DFT results

At the DFT-HSE06 level, LiHfPtTl [F-43m] shows a computed smallest direct gap of 2.210 eV.